Computed values

| Formula | Case | Method | Remark | Result |
|---|---|---|---|---|
| CH3NCH/Mo(110) adsorption system | - | RPBE//rev-vdW-DF2 | the same calculation in rev-vdW-DF2 missed its lab check | E_form (ref. CH4(g), NH3(g), H2(g)) 1.70 eV |
| atomic N adsorbed on Ru(0001) precovered with 1.3 PhEt per nm² | 1.59 nm² cell, PhEt: ethylbenzene | rev-vdW-DF2 | this method missed its lab check on clean surfaces | E_f (vs. NH3(g), H2(g)) -0.39 eV |
| nitrogen substituting for oxygen in amorphous indium gallium zinc oxide (In:Ga:Zn = 3:1:1) | n-type limit (EF at the CBM), chemical potentials set by ½N2 and ½O2, original first shell of the O site: Ga at 2.00 Å, In at 2.19, 2.32 and 2.34 Å | DFT (r2SCAN) | a learned potential made the glass; not checked against measurements, and a related check on crystals missed; one site in one model | charged-state formation energy (q = +1) 5.71 eV; charged-state formation energy (q = -1) 4.34 eV |
| atomic H adsorbed on Al/Ni-terminated NiAl(110) precovered with 12.8 Al per nm² | cell cross-section 0.94 nm^2 | RPBE//rev-vdW-DF2 | the same calculation in rev-vdW-DF2 missed its lab check on clean surfaces | formation energy relative to H2(g) 0.00 eV; adsorption energy penalty vs. the clean surface (positive = weaker binding) 0.18 eV |
| ZnO adsorbed on W(110) | - | r²SCAN+rVV10//rev-vdW-DF2 | the same calculation in rev-vdW-DF2 missed its lab check; some starts fell apart, so it may be short-lived | formation energy with Zn(s), H2O(g) and H2(g) as reference states -1.04 eV |
| one N atom replacing one O atom in a-InGaZnO4 at a reduced density of 5.24 g/cm³ | in place of an O atom that was bonded to Ga at 1.86 and 1.88 Å and Zn at 2.04 Å, Fermi level at the bottom of the conduction band, with 1/2 N2 and 1/2 O2 as references | HISS | a learned potential made the glass; not checked against measurements, and a related check on crystals missed; one site in one model | charged-state formation energy (q = +1) 6.32 eV; charged-state formation energy (q = -1) 3.51 eV |
| SiH2N(CH3)2 adsorbed on the Si-terminated C54 TiSi2(111) surface | - | RPBE//rev-vdW-DF2 | the same calculation in rev-vdW-DF2 missed its lab check | formation energy referenced to gas-phase CH4, NH3, SiH4 and H2 1.77 eV |
| COOH adsorbed on the Si-terminated TaSi2(10-12) surface | - | optB88-vdW//rev-vdW-DF2 | the same calculation in rev-vdW-DF2 missed its lab check | E_form (ref. H2O(g), CH4(g), H2(g)) 1.04 eV |